Computed values

| compound | space group | case | functional | remark | result |
|---|---|---|---|---|---|
| alpha-SnO | - | Na-for-Sn substitution, defect charge of -1 | r²SCAN | such values missed their lab check, which had only other elements | initial-state Sn 3d binding-energy shift from the perfect crystal (mean over 4 atoms 3.4 Å from the defect's centre) -0.36 eV; initial-state Sn 3d binding-energy shift from the perfect crystal (mean over 4 atoms 3.8 Å from the defect's centre) -0.34 eV; initial-state Sn 3d binding-energy shift from the perfect crystal (mean over 3 atoms 3.9 Å from the defect's centre) -0.06 eV |
| the reaction Zr(CH3O)(MeCp)2(CH3)* + H* → Zr(CH3O)(MeCp)2* + CH4* on Al-terminated D023-ZrAl3(110) | - | - | RPBE//rev-vdW-DF2 | this method puts whole depositions too far uphill | reaction energy (each species adsorbed separately) -1.03 eV |
| alpha-quartz SiO₂ | - | Ag-for-Si substitution, spin magnetic moments of 1 and 0 μB in charge states -2 and -3, respectively, metastable in charge state -2 | HISS | an unsure charge correction; one vibration describes it poorly; such barriers missed their lab check, and real ones can be far lower | classical capture barrier from the configuration-coordinate curves (electron capture at charge -2) 0.37 eV; Marcus capture barrier (electron capture at charge -2) 0.06 eV |
| In-Ga-Zn oxide (amorphous, 2:1:3 metal atomic ratio) | - | O atom (bonded to 1 In, 1 Ga and 1 Zn; 2.95 Å from the defect) at an O vacancy holding one H (charge -1; as H on metal; the missing O was bonded to 2 In, 1 Ga and 1 Zn; nearest metals In at 2.0 Å, In at 2.2 Å, Zn at 2.5 Å, Ga at 3.0 Å and Zn at 3.1 Å) | LAK on r2SCAN geometries | such values missed their lab check; a learned potential made the glass; metals trap two of the electrons, and in HSE06 such forms are almost never as stable as charge +1 | quadrupole coupling C_Q of ¹⁷O 5.05 MHz |
| amorphous In-Ga-Zn oxide (In:Ga:Zn = 1:3:6) | - | 11 O atoms (those within 4 Å of the defect) at an O vacancy holding one H (charge -1; as H on metal; the missing O was bonded to 3 In and 1 Zn; nearest metals In at 2.1 Å, Zn at 2.3 Å, In at 2.4 Å, In at 2.4 Å and In at 3.1 Å) | r²SCAN | not checked against measurements; a learned potential made the glass; it may ionize in a larger cell; metals trap two of the electrons, and in HSE06 such forms are almost never as stable as charge +1; without the cell's charged background, about 0.2 eV higher per unit of positive charge | mean initial-state O 1s binding-energy shift (relative to the same atoms without the defect) -0.14 eV |
| monoclinic ZrO₂ | - | Cl–Nb defect pair (Cl_O–Nb_Zr), -1 charge state, spin-1/2, at the O site with 3 Zr neighbors at an average distance of 2.09 Å, near-C1 symmetry | PBEsol on HSE06 geometries | - | net spin on all the Cl atoms 0.03 electrons; net spin on all the Nb atoms 0.68 electrons; net spin on all the O atoms 0.21 electrons; net spin on all the Zr atoms 0.08 electrons |
| In-Ga-Zn oxide (amorphous, 3:1:1 metal atomic ratio) | - | O atom (neighbours Ga at 1.82 Å (which has 4 O), Zn at 2.04 Å (4 O), In at 2.20 Å (6 O), In at 2.64 Å (5 O); 2.39 Å from the defect) at interstitial H (charge -1; as H on metal; nearest metals Zn at 1.9 Å, In at 1.9 Å, In at 2.1 Å, In at 3.1 Å and In at 3.2 Å) | HSE06 ΔSCF on r2SCAN geometries | not checked against measurements; a learned potential made the glass; usually not the lowest form at this charge; includes a lasting rearrangement of the glass; without the cell's charged background, about 0.2 eV higher per unit of positive charge | core-level O 1s binding-energy shift (relative to its element's mean in the defect-free film) -0.48 eV |
| cubic AlSc | Pm3̄m, #221 | vacancy-mediated W diffusion, from substitutional W on the Sc sublattice plus an Sc vacancy, the most stable pair having W on an Al site | r²SCAN | not checked against measurements; activation energies built on it missed their lab check | migration barrier (in all three dimensions) 2.12 eV; top of the highest hop in which the guest moves (above the lowest guest-vacancy pair) 2.12 eV |
| amorphous ternary oxide containing indium and gallium in a mole ratio of 1 to 5 | - | O atom (bonded to 2 In and 1 Ga at 1.85 to 2.27 Å), defect-free quenched configuration #3 | r2SCAN with semicore states | such values missed their lab check; a learned potential made the glass | quadrupole coupling C_Q of ¹⁷O 4.83 MHz |
| amorphous In-Ga-Zn oxide (In:Ga:Zn = 1:2:1) | - | Zn atom (bonded to 5 O; 3.41 Å from the defect) at an O vacancy (charge +2; the missing O was bonded to 1 In, 1 Ga and 1 Zn; nearest metals Ga at 1.9 Å, Zn at 2.1 Å, In at 3.0 Å, In at 3.1 Å and In at 3.4 Å) | HSE06 on r2SCAN geometries | such values missed their lab check; a learned potential made the glass; the structure isn't a minimum in HSE06; includes a lasting rearrangement of the glass | quadrupole coupling C_Q of ⁶⁷Zn -11.7 MHz |
| reaction Rh(acac)(cod)* → Rh(cod)* + acac* on Rh(111) precovered with 10.2 Si per nm² | - | 1.57 nm² cell, acac: acetylacetonate, cod: 1,5-cyclooctadiene | harmonic transition-state theory on r2SCAN+rVV10//rev-vdW-DF2 | the same calculation in rev-vdW-DF2 missed its lab check on clean surfaces' barriers; only an estimate, as no saddle converged; the slab's lower magnetic state isn't used; may be too fast, as any rise to the separated fragments isn't counted | log10 of the reaction probability per collision from the gas (300 °C) 0.0 |
| amorphous ternary oxide containing indium and zinc in a mole ratio of 1 to 2 | - | O atom (of a hydroxyl; neighbours Zn at 1.95 Å (which has 4 O), Zn at 1.99 Å (4 O), Zn at 2.04 Å (4 O); H at 1.030 Å; 1.03 Å from the defect) at interstitial H (charge +1; as a hydroxyl; nearest metals Zn at 2.4 Å, Zn at 2.6 Å, Zn at 2.6 Å, Zn at 2.6 Å and Zn at 2.7 Å), spectrum broadened by 1 eV, photon energies calibrated using the experimental ZnO peak | r2SCAN with half a core hole | such values missed their lab check; a learned potential made the glass; the structure isn't a minimum in HSE06 | onset of the O K-edge absorption (where the cross-section reaches 0.25 Mb) 533.58 eV; centroid of the O K-edge absorption (over 528 to 548 eV) 540.50 eV; peak energy of the O K-edge absorption (1st of 2 peaks) 535.8 eV; peak energy of the O K-edge absorption (2nd of 2 peaks) 541.5 eV |